DFT results

r2SCAN run on Hf12TiN7 in R-3 finished: mass density = 12.80 g/cm3, cohesive energy of the solid = 7.08 eV/atom, total density of states (TDOS) at E_F = 0.459 per eV per atom
r2SCAN run on lithium yttrium boride (LiYB) in No. 63 finished: formation energy per atom = -0.29 eV/atom
r2SCAN run on Pr2Pt3 in Cmce (remark: another defect is cheaper) finished: lowest formation energy of an A_B + B_A antisite defect pair = 2.66 eV
HSE06 run on calcium indium antimonide (CaInSb) in No. 63 finished: calculated band gap = 0.00 eV